DFT results

LiBiGe2O6 in P4/mmm (at 3 GPa) was studied in HSE06+D3(BJ), where its calculated smallest valence-to-conduction band gap at the same k-point equals 3.635 eV.